the reaction Hdmap* → dmap* + H* on Ni/Si-terminated NiSi(010) (axes b < a < c), Hdmap: 1-dimethylamino-2-propanol, dmap: 1-dimethylamino-2-propoxide by rev-vdW-DF2 -> length of the breaking O-H bond in the transition state 1.20 Å, magnitude of the TS imaginary frequency with the slab atoms held fixed 1074 cm⁻¹, Bader charge on the adsorbate in the transition state (net) -0.41 e, ΔZPE‡ (forward) -0.15 eV
CCHOH* + O* -> CCHO* + OH* on Ru (0001) by rev-vdW-DF2 -> length of the breaking O-H bond in the transition state 1.31 Å, length of the forming H-O bond in the transition state 1.15 Å, magnitude of the TS imaginary frequency with the slab atoms held fixed 565 cm⁻¹, Bader charge on the adsorbate in the transition state (net) -1.14 e, ΔZPE‡ (forward) -0.13 eV